DFT results

Task: estimate the HSE06-D3(BJ)//r²SCAN+rVV10 result for the etch step *Ga + *OH + HI(g) → *Ga-I + H2O(g) (HI turning OH into H2O, with its I going to Ga) on amorphous InGaZnO4 surface with 6.9 OH nm⁻² (cell area 1.16 nm²) (remark: not checked against measurements; one patch of a glass that a learned potential made; the surface is metastable, as it has a lower form).
Answer: adsorption energy before reaction (negative if bound) -0.55 eV, reaction energy (from the separated reactants to the separated products) -1.17 eV, reaction energy (from the separated reactants to the adsorbed products, before desorption) -1.84 eV and desorption energy of the gaseous product 0.67 eV

Q: What does RPBE//rev-vdW-DF2 give for the reaction cyclo[CCHCHCHCH]* + O* → cyclo[CCCHCHCH]* + OH* on Mo(111) (remark: not checked against measurements)?
A: The reaction energy (each species adsorbed separately) is -0.13 eV.

Q: What does r²SCAN with HSE06 band edges give for S on O's site in YAG (Y3Al5O12) [Ia-3d] (remark: an unsure finite-size correction)?
A: The zero phonon line (electron capture at charge +4) is 4.14 eV, the relaxation energy (electron capture at charge +4) is 2.64 eV, the mean phonon energy (electron capture at charge +4) is 64 meV, the lower bound on the Huang Rhys factor (electron capture at charge +4) is 41.5, the classical barrier to nonradiative capture (electron capture at charge +4) is 0.21 eV and the emission width at 300 K (electron capture at charge +4) is 1.05 eV.

Q: What does RPBE on rescaled rev-vdW-DF2 geometries give for one chlorine atom incorporated substitutionally on the titanium sublattice 4.2 Å beneath the C49-TiSi2(021) surface terminated by silicon (axes a < c < b, Cl relaxes off the site) (remark: the same calculation in rev-vdW-DF2 missed its lab check on pure metals; the real surface would probably be partly covered by its own adatoms; reference state: a host atom moved far off its site)?
A: The segregation energy (from the like site 4.5 Å deep, negative if this site is favored) is 0.77 eV.

Task: estimate the DFT-r2SCAN result for InP [F-43m] (shear plane (111), shear direction [11-2], constant isotropic confining pressure 4 GPa, all other stresses relaxed, stress and strain zeroed after pressurization).
Answer: shortest In-P distance (among the unstrained crystal's neighbours, at the highest stress) 2.51 Å and longest In-P distance (among the unstrained crystal's neighbours, at the highest stress) 2.56 Å

Task: estimate the RPBE//rev-vdW-DF2 result for HCO* → CH* + O* on the Si-terminated tetragonal WSi2(112) surface.
Answer: activation barrier from the adsorbed reactant 0.74 eV

Task: estimate the PBEsol + transition-state theory with r²SCAN vibrations result for the aluminum vacancy on the Al/Ni-terminated (110) face of NiAl in the CsCl structure (ideal bulk-truncated surface) (remark: the same calculation in r2SCAN missed its lab check on pure metals' adatoms).
Answer: log10 of the defect's own diffusion coefficient in cm²/s at 300 °C (along [001]) -12.0, log10 of the surface mass-transport diffusivity δD in cm³/s at 100 °C (along [001], stoichiometric crystal) -48.0, log10 of the surface mass-transport diffusivity δD in cm³/s at 300 °C (along [001], stoichiometric crystal) -34.7 and log10 of the surface mass-transport diffusivity δD in cm³/s at 400 °C (along [001], stoichiometric crystal) -31.1

Task: estimate the LAK on r²SCAN geometries result for P-site-doped InP (F-43m) with 3.1×10²⁰ Ge atoms per cm³ (1.56% of that sublattice) (neutral dopant repeated periodically, cell clamped at the dopant-free r2SCAN+rVV10 lattice, SO coupling ignored) (remark: not checked against measurements; its carriers are neither clearly free nor bound; the valence band edge is ill-defined).
Answer: shift on doping of the lowest level into which the valence band edge splits (minority spin) -0.200 eV, spectral weight of the lowest level into which the valence band edge splits (minority spin) 32 %, shift on doping of the second-lowest level into which the valence band edge splits (minority spin) 0.161 eV and spectral weight of the second-lowest level into which the valence band edge splits (minority spin) 67 %